Computed values

According to rev-vdW-DF2, a sheet of W2Se3Te in Pmn21 (1 layer) has a heat of formation of -0.34 eV atom⁻¹.
According to PBE+D3(BJ), an atomically thin sheet of paraguanajuatite (Bi$_{2}$Se$_{3}$) (2-layer stack) has a mean nearest-neighbor separation of 2.900 Å, a distance between the outermost atomic planes of 16.55 Å and an average interlayer spacing of 9.532 Å.